## monoclinic CsAgS₃ (space group No. 15), -1% equibiaxial strain in (001)
HSE results
me*: 0.53 m_e

## rhombohedral CaPd₄In₂Sn (space group No. 166)
PET-OMat-S (machine-learned potential) results
E_form: -0.58 eV/atom

## monoclinic ZrGe₃O₈ (space group No. 12)
mBJ results
mh* (harmonic average over directions): 1.924 m_e

## cubic NpPt₂ (space group No. 227)
HSE12s results
electronic DOS in a window of about ±0.2 eV centered on the Fermi energy: 0.236 states/eV per atom
spin polarization ratio near the Fermi energy: 21.78 %
largest local spin magnetic moment μ_spin: 3.827 μB

## In2Ga4Te5Se (space group Cm)
r²SCAN+D3(BJ) results
calculated energy gap: 1.16 eV

## rhombohedral Pb₇S₃SeTe₃ (space group No. 160), -4.5% equibiaxial strain in (101̄0)
GGA-PBEsol results
volume per atom: 27.7 A^3/atom

## hexagonal Sc₅C₃N (space group No. 186)
r²SCAN results
remark: doubtful: the result may have an error that comes from the set-up or the analysis
average distance from the Sc site to its first coordination shell: 2.177 Å

## orthorhombic copper zinc tin sulphide (space group No. 39)
r²SCAN results
calculated density: 4.550 g/cm³
average nearest-neighbor distance: 2.296 Å
a-axis lattice constant: 7.684 Å
b lattice parameter: 7.745 Å
c-axis lattice parameter: 10.78 Å
experiment: Cu2ZnSnS4 (kesterite, I-4): density 4.56 g/cm³

## hexagonal FeCo₇ (space group No. 187)
GGA-PBEsol results
electronic DOS in a window of about ±0.2 eV centered on the Fermi energy: 0.950 states/eV per atom
spin polarization ratio near the Fermi energy: -57.32 %
modulus of rigidity (Hill average): 105.1 GPa
Hill-averaged Young's modulus: 274.5 GPa
C11: 389.3 GPa
C12: 202.2 GPa

## orthorhombic Ti₃V₂Hf₃ (space group No. 71)
GGA-PBEsol results
electronic DOS in a window of about ±0.2 eV centered on the Fermi energy: 1.814 states/eV per atom

## Ni3Ir (space group Immm)
TM results
electronic DOS in a window of about ±0.2 eV centered on the Fermi energy: 1.659 states/eV per atom
average Fermi velocity: 2.098 10⁵ m/s

## Ti2Ru7 (space group Fmmm), +0.5% uniaxial strain along [001]
HSE results
calculated energy gap: 0.00 eV

## rhombohedral CdRhCl₆ (space group No. 148)
GGA-PBEsol results
electronic DOS in a window of about ±0.2 eV centered on the Fermi energy: 0.721 states/eV per atom

## T-yttrium orthoniobate
LDA results
remark: doubtful
mh* (harmonic average over directions): 1.806 m_e

## CdSr2MnO5 (space group Immm)
LDA results
remark: not the ground state
volume per atom: 12.8 A^3/atom

## Ag6CdIn (space group P4/mmm)
OFR2 results
E_form: -0.05 eV/atom